Simulation summary

Task: estimate the r²SCAN + one-dimensional multiphonon theory with HSE06 coupling result for O-site Se in monoclinic HfO2 (O site type: 3 × Hf at mean 2.08 Å, spin polarization 0 μB at q = +4 and 1 μB at q = +3, metastable minimum used for q = +4) (remark: it has rearranged away from the named sites; one charge is never the lowest (negative U); other routes probably dominate; such values missed their lab check badly, and real capture can be far faster).
Answer: direct multiphonon capture cross-section at 300 K (electron capture at charge +4) 1.6e-22 cm²